Simulation summary

When a free-standing 1.06 nm thick (100) film of TiN (titanium nitride) [Fm-3m] (5 atomic layers thick, top surface covered by an ordered nitrogen overlayer at 5.6 atoms nm⁻², T = 300 K, current ∥ [011]) is calculated with r2SCAN (remark: not checked against measurements; the adsorbed layer is unstable against desorbing as molecules), the ballistic conductance per unit width at E − E<sub>F</sub> = -0.2 eV is 13.4 G₀/nm, the ballistic conductance per unit width at E − E<sub>F</sub> = -0.1 eV is 14.2 G₀/nm, the ballistic conductance per unit width at E − E<sub>F</sub> = +0.1 eV is 15.1 G₀/nm and the ballistic conductance per unit width at E − E<sub>F</sub> = +0.2 eV is 15.2 G₀/nm.
We ran RPBE on rescaled r2SCAN geometries on a free-standing 1.96 nm thick (0001) film of Ta<sub>2</sub>N (ditantalum nitride) [P-3m1] (12-atomic-layer slab, both surfaces Ta-terminated, unrelaxed spacing of 1.26 Å to the subsurface N layer, T = 300 K, transport along [1-100]) (remark: not checked against measurements) and found that its ballistic conductance divided by width (G<sub>b</sub>/W) is 15.0 G₀/nm, its Sharvin conductance per unit area is 0.587 ×10¹⁵ S/m², its ratio of ballistic conductance per cross-sectional area to that of the bulk is 0.860 and its bulk-normalized conductivity (CRTA, same τ as bulk) is 0.625.